DFT results

trigonal Cd2PI [P3m1, no. 156], (11-20) slab, 4.3 Å film / DFT (r2SCAN) / E_vac − E_VBM: 5.82 eV
GaAl4As3Sb2 [R3m], (11-20) surface, 8.4 Å film / DFT-LDA / E_vac − E_VBM: 5.14 eV
CuPt-ordered In0.5Ga0.5Sb, (11-20) slab, 11.2 Å film / DFT-LDA / E_vac − E_VBM: 4.67 eV
AlNbO4 [Pnc2], (010) surface, 11.5 Å film / HSEsol / E_vac − E_VBM: 8.41 eV
PbSb2Te4, nanosheet / hybrid DFT (HSE06) / E_vac − E_VBM: 5.45 eV
trigonal ordered Ga0.5Al0.5N [P3m1, no. 156], (11-20) slab, 9.4 Å film / DFT (PBE) / E_vac − E_VBM: 5.82 eV
orthorhombic GeSi5 [Imm2, no. 44], (100) slab, 7.8 Å film, hydrogen-capped / hybrid DFT (HSE06) / E_vac − E_VBM: 5.15 eV
rock-salt scandium nitride [Fm-3m, no. 225], (001) slab, 4.5 Å film / DFT (PBE) / E_vac − E_VBM: 3.35 eV
CuCl [P42/ncm], sheet, 3 layers / DFT-LDA / E_vac − E_VBM: 6.09 eV
cubic MoCoSi [F-43m, no. 216], (110) slab, 7.8 Å film / DFT (PBEsol) / E_vac − E_VBM: 4.83 eV
orthorhombic hafnium germanate [Cmmm, no. 65], (100) slab, 9.8 Å film / HSE06@PBE / E_vac − E_VBM: 8.95 eV
arsenic triselenide, nanosheet / DFT (PBEsol) / E_vac − E_VBM: 5.50 eV
trigonal ordered Sc0.5Ga0.5N [P3m1, no. 156], (11-20) slab, 5.0 Å film / hybrid DFT (HSE06) / E_vac − E_VBM: 5.07 eV
orthorhombic ordered Ge0.5Si0.5O2 [C2221, no. 20], (110) slab, 10.2 Å film / DFT (PBE) / E_vac − E_VBM: 8.34 eV
Sn3SeS5, sheet / PBE+D3(BJ) (remark: doubtful) / E_vac − E_VBM: 6.38 eV
hexagonal Mg4PBr5 [P-62m, no. 189], (10-10) slab, 13.6 Å film / DFT (r2SCAN) / E_vac − E_VBM: 5.78 eV